First-principles data

| crystal | symmetry | case | method | result |
|---|---|---|---|---|
| ordered Zn$_{0.25}$Cd$_{0.75}$S$_{0.25}$Se$_{0.25}$Te$_{0.5}$ | Cm | - | MACE-MPA-0 (machine-learned potential) | aggregate shear-wave velocity V$_{S}$ 1.722 km/s; Debye temperature Θ$_{D}$ from the average sound velocity 184.4 K |
| ordered CdSe$_{0.25}$S$_{0.75}$ | Amm2 | - | DSH+SOC | calculated bandgap energy 2.49 eV |
| ordered In$_{0.4}$Ga$_{0.4}$Al$_{0.2}$Sb | Imm2 | - | DFT (PBEsol) | lowest zone-center optical phonon frequency (negative if imaginary) 34.44 cm^-1; orientation-averaged phonon thermal conductivity at room temperature 9.799 W/m-K; direction-averaged lattice contribution to the thermal conductivity at room temperature with every element isotopically pure 9.860 W/m-K |
| monoclinic NO2 | P21/c | at 6 GPa | PBEsol+D3 | lowest zone-center optical phonon frequency (negative if imaginary) 69.84 cm^-1 |